DFT results

first intermediate (IM1) of the aqueous Si(OH)2F-OSi(OH)3 + HF reaction (Si–O cleavage, SiO2 cluster model), 3 further explicit waters, etchant at 1 mol/L, associative path; at this point: adduct by B3LYP-D4/C-PCM => Si–O distance to the leaving group 1.667 Å
second intermediate in the aqueous cleavage of the Si-O bond of Si(OSiH3)2(OH)-OSiH3 (a cluster model of SiO2) by acid hydrolysis with H3O⁺, 3 further explicit waters, etchant at 1 mol/L, associative path; at this point: adduct by B3LYP-D4/C-PCM (remark: a structure keeps a stray imaginary mode) => Si–O distance to the leaving group 1.950 Å
first intermediate in the aqueous cleavage of the Si-O bond of SiF3-OSi(OH)3 (a cluster model of SiO2) by OH⁻ with N(CH3)4⁺, 3 further explicit waters, etchant at 1 mol/L, its parts already together, associative path; at this point: adduct by B3LYP-D4/C-PCM => Si–O distance to the leaving group 1.639 Å
third intermediate in the aqueous cleavage of the Si-O bond of SiF3-OGe(OH)3 (a cluster model of SiGe's oxide) by HF, 3 further explicit waters, etchant at 1 mol/L, associative path; at this point: adduct by B3LYP-D4/C-PCM => Si–O distance to the leaving group 1.871 Å
gas-phase transition state leading from H2O and cyclic CH2SiH2CH2SiH2 to CH3SiH2CH2SiH2OH, singlet path; second reactant: a molecular model of a carbosilane ring of two Si; surface modeled: a low-k organosilicate by ωB97X-D3(BJ) => Si···O separation in the nascent bond 1.90 Å, Mayer bond order between the bond-forming Si and O atoms 0.60
gas-phase TS connecting the reactants Si(CH3)3(OCH3) and Si(CH3)(OSiH3)3 with the products Si(CH3)4 and Si(OCH3)(OSiH3)3, singlet path; second reactant: a molecular model of a methyl; surface modeled: a low-k organosilicate by ωB97X-D3(BJ) => Si···O separation in the nascent bond 1.77 Å, Mayer bond order between the bond-forming Si and O atoms 0.79
the second transition state in the aqueous cleavage of the Si-O bond of Si(OH)2F-OSi(OH)3 (a cluster model of SiO2) by water (helped by NH4⁺), 3 further explicit waters, etchant at 1 mol/L, associative path; at this point: H transfer by B3LYP-D4/C-PCM => Si–O distance to the leaving group 1.701 Å, absolute value of the imaginary frequency 392 cm-1
first transition state in the aqueous cleavage of the Si-O bond of Si(OH)F2-OSiH3 (a cluster model of SiO2) by water (helped by NH4⁺), 3 further explicit waters, etchant at 1 mol/L, associative path; at this point: Si-O forms by B3LYP-D4/C-PCM => Si–O distance to the leaving group 1.620 Å, absolute value of the imaginary frequency 118 cm-1, interatomic distance r(Si-O) for the developing bond 2.189 Å, bond angle between the attacking and departing groups 84 deg
product complex of the gas-phase silylation MoO2(acac)2 + Si2H6 → MoO2(SiH3)(acac) + SiH3OC(CH3)(CHC(CH3)(O)), singlet; acac: acetylacetonate by ωB97X-D3(BJ) => r_Si–O (bond formed during the reaction) 1.69 Å, MBO of the Si–O bond that forms in the reaction 1.13
the second transition state in the aqueous cleavage of the Si-O bond of Si(OH)2-O in the ring Si(OH)2O(SiH2O)4 (a cluster model of SiO2) by OH⁻, 3 further explicit waters, etchant at 1 mol/L, associative path; at this point: Si-O breaks by B3LYP-D4/C-PCM => Si–O distance to the leaving group 2.336 Å, absolute value of the imaginary frequency 204 cm-1
the first transition state in the aqueous cleavage of the Si-O bond of SiH-O at a corner of the cage Si4O6, whose other corners bear H (a cluster model of hydrogen silsesquioxane) by acid hydrolysis with H3O⁺, 3 further explicit waters, etchant at 1 mol/L, associative path; at this point: Si-O forms by B3LYP-D4/C-PCM => Si–O distance to the leaving group 1.668 Å, absolute value of the imaginary frequency 60 cm-1, interatomic distance r(Si-O) for the developing bond 2.473 Å, bond angle between the attacking and departing groups 79 deg
second activated complex formed as HF splits the silicon–oxygen bond of SiF3-OSiF3 (a cluster mimicking SiO2) in aqueous solution, 3 further explicit waters, etchant at 1 mol/L, associative path; at this point: Si-O forms by B3LYP-D4/C-PCM => Si–O distance to the leaving group 1.696 Å, absolute value of the imaginary frequency 57 cm-1, interatomic distance r(Si-O) for the developing bond 2.948 Å, bond angle between the attacking and departing groups 74 deg
reactant complex of the gas-phase reaction CH3C(O)OH + Si(NH2)4 → NH3 + Si(NH2)3(OC(O)(CH3)), singlet; second reactant: a molecular model of an amino group; surface modeled: silicon nitride by ωB97X-D3(BJ) => r_Si–O (bond formed during the reaction) 3.61 Å, MBO of the Si–O bond that forms in the reaction 0.00
transition state in the aqueous cleavage of the Si-O bond of Si(CH3)3-OSiH3 (a cluster model of a low-k organosilicate) by HCl, 3 further explicit waters, etchant at 1 mol/L, its parts already together, direct path with no adduct; at this point: Si-Cl forms, Si-O breaks and 2 H transfers by B3LYP-D4/C-PCM => Si–O distance to the leaving group 1.998 Å, absolute value of the imaginary frequency 95 cm-1, interatomic distance r(Si-Cl) for the developing bond 2.576 Å, bond angle between the attacking and departing groups 176 deg
fourth transition state in the aqueous cleavage of the Si-O bond of Si(OH)F2-OSiH3 (a cluster model of SiO2) by NH3, 3 further explicit waters, etchant at 1 mol/L, associative path; at this point: Si-O breaks by B3LYP-D4/C-PCM => Si–O distance to the leaving group 2.692 Å, absolute value of the imaginary frequency 135 cm-1
gas-phase reaction Si(CH3)3(OCH3) + Si(OCH3)(OSiH3)3 → Si(CH3)3(OSi(OSiH3)3) + CH3OCH3, second reactant: a molecular model of a methoxy group; surface modeled: silica by ωB97X-D3(BJ) => length of the first reactant's silicon–oxygen bond undergoing reaction 1.66 Å, Mayer bond order of the first reactant's reacting silicon–oxygen bond 1.12, Hirshfeld atomic charge on silicon in reactant 1 0.43 e, length of the reacting C–O bond in the second reactant 1.42 Å, Mayer bond order of the second reactant's reacting carbon–oxygen bond 0.87, Hirshfeld charge of the carbon atom in the second reactant -0.02 e
the second transition state in the aqueous cleavage of the Si-O bond of Si(OH)3-OAl(OH)2(H2O) (a cluster model of a silicate of Al) by OH⁻, 3 further explicit waters, etchant at 1 mol/L, associative path; at this point: Si-O breaks by B3LYP-D4/C-PCM => Si–O distance to the leaving group 2.259 Å, absolute value of the imaginary frequency 153 cm-1
the third intermediate in the aqueous cleavage of the Si-O bond of Si(OH)3-OGa(OH)2(H2O) (a cluster model of a silicate of Ga) by HF with H3O⁺, 3 further explicit waters, etchant at 1 mol/L, its parts already together, associative path; at this point: adduct by B3LYP-D4/C-PCM => Si–O distance to the leaving group 1.804 Å, Si–F distance to the incoming group 1.695 Å, angle θ between the newly formed bond and the bond to the leaving group (LG) 175 deg
first intermediate in the aqueous cleavage of the Si-O bond of SiF2-O in the ring SiF2O(SiH2O)3 (a cluster model of SiO2) by HF with H3O⁺, 3 further explicit waters, etchant at 1 mol/L, its parts already together, associative path; at this point: adduct by B3LYP-D4/C-PCM => Si–O distance to the leaving group 1.682 Å
first intermediate in the aqueous cleavage of the Si-O bond of Si(OH)F2-OH by F⁻, 3 further explicit waters, etchant at 1 mol/L, associative path; at this point: adduct by B3LYP-D4/C-PCM => Si–O distance to the leaving group 1.675 Å
first transition state in the aqueous cleavage of the Si-O bond of SiH(OH)2-OSiH3 (a cluster model of hydrogen silsesquioxane) by water (helped by H3PO4), 3 further explicit waters, etchant at 1 mol/L, associative path; at this point: Si-O forms by B3LYP-D4/C-PCM => Si–O distance to the leaving group 1.669 Å, absolute value of the imaginary frequency 104 cm-1, interatomic distance r(Si-O) for the developing bond 2.364 Å, bond angle between the attacking and departing groups 177 deg
the gas-phase reaction Si(CH3)3(OCH3) + SiH(OSiH3)3 → SiH(CH3)3 + Si(OCH3)(OSiH3)3, second reactant: a molecular model of a hydride; surface modeled: silica by ωB97X-D3(BJ) => length of the first reactant's silicon–oxygen bond undergoing reaction 1.66 Å, Mayer bond order of the first reactant's reacting silicon–oxygen bond 1.12, Hirshfeld atomic charge on silicon in reactant 1 0.43 e, length of the reacting Si–H bond in the second reactant 1.47 Å, Mayer bond order of the second reactant's reacting silicon–hydrogen bond 0.97, Hirshfeld stockholder charge on the Si atom where the second reactant reacts 0.56 e
second intermediate species formed as H2SO4 splits the silicon–oxygen bond of Si(OH)2F-OSi(OH)3 (a cluster mimicking SiO2) in aqueous solution, 3 further explicit waters, etchant at 1 mol/L, its parts already together, associative path; at this point: adduct by B3LYP-D4/C-PCM => Si–O distance to the leaving group 1.979 Å
third transition state in the aqueous cleavage of the Si-O bond of Si(OH)F2-OSi(OH)3 (a cluster model of SiO2) by HF2⁻ with NH4⁺, 3 further explicit waters, etchant at 1 mol/L, its parts already together, associative path; at this point: H transfer by B3LYP-D4/C-PCM => Si–O distance to the leaving group 1.871 Å, absolute value of the imaginary frequency 553 cm-1